{"formula": "MoCrBeB2", "sg": "No. 63", "xc": "a learned potential, on a structure that the potential relaxed and DFT didn't", "mean atomic volume of the structure optimised with a machine-learned potential and not with DFT [Å³/atom]": 9.20, "energy of formation ΔEf from a machine-learned interatomic potential at the geometry optimized with that potential rather than DFT [eV per atom]": -0.308, "ML-potential decomposition energy (negative if stable, structure relaxed by the potential and not by DFT) [meV per atom]": 99}
{"formula": "TiWN3", "sg": "Imm2", "xc": "G0W0@r2SCAN", "τe at 2 eV (G₀W₀) [fs]": 4.0, "electron IMFP at 2 eV (G0W0) [nm]": 1.0, "electron IMFP at 5 eV (G0W0) [nm]": 0.4, "quasihole lifetime at 2 eV from one-shot GW [fs]": 12.1, "G0W0 hole inelastic mean free path at 2 eV [nm]": 3.4}
{"formula": "ScMgB4", "sg": "No. 71", "case": "spin-orbit: if heavy", "xc": "phonons alone in r2SCAN, at 300 K", "electron-phonon resistivity ρe-ph at T = 300 K [μΩ-cm]": 24.09, "electronic mean free path ℓ at T = 300 K from r²SCAN, with any spin–orbit coupling correction included [nm]": 11.5}
{"formula": "Ca4BiO4", "sg": "No. 139", "xc": "rev-vdW-DF2", "V/N [Å³/atom]": 16}